First-principles data

| Crystal | Space group | Case | Functional | Remark | Result |
|---|---|---|---|---|---|
| Er$_2$SbSe | R$\bar{3}$m | - | HSE | - | mean density of states in a window of roughly ±0.2 eV centred on E$_F$ 0.351 states/eV per atom; spin polarization near E$_F$ -5.43 %; largest on-site spin moment 3.020 μB |
| MgAu$_2$ZnAl | P3m1 | - | r²SCAN | - | mean density of states in a window of roughly ±0.2 eV centred on E$_F$ 0.241 states/eV per atom |
| BaIrGe | P4/nmm | +3% biaxial strain in the (001) plane, other dimensions held | HLE17 | - | mean density of states in a window of roughly ±0.2 eV centred on E$_F$ 0.798 states/eV per atom |
| NaO$_3$ (sodium ozonide) | Imm2 | - | r²SCAN | - | mean density of states in a window of roughly ±0.2 eV centred on E$_F$ 0.342 states/eV per atom; mean magnitude of the group velocity on the Fermi surface 2.197 10⁵ m/s |
| Cu$_2$AsTe | P$\bar{6}$m2 | - | mBEEF | - | mean density of states in a window of roughly ±0.2 eV centred on E$_F$ 0.449 states/eV per atom; mean magnitude of the group velocity on the Fermi surface 7.864 10⁵ m/s |
| Hf$_3$C$_2$ | R3m | - | GGA-PBEsol | - | mean density of states in a window of roughly ±0.2 eV centred on E$_F$ 0.618 states/eV per atom; Drude plasma energy ħω_p averaged over directions 2.783 eV; unscreened plasma energy in the basal plane 3.080 eV; ω$_p$ ∥ c 2.065 eV; orientation-averaged ρλ product 21.93 10⁻¹⁶ Ω m²; ρλ figure of merit for basal-plane transport 19.19 10⁻¹⁶ Ω m² |
| Ca2Pd2Mg | Immm | - | HISS | - | mean density of states in a window of roughly ±0.2 eV centred on E$_F$ 0.336 states/eV per atom |
| tetragonal molybdenum dioxide | - | +2.4% shear strain between [110] and [001] | vdW-DF | doubtful: the run may have ended in a false, metastable or unconverged electronic or spin state | mean density of states in a window of roughly ±0.2 eV centred on E$_F$ 1.315 states/eV per atom; largest on-site spin moment 0.002 μB |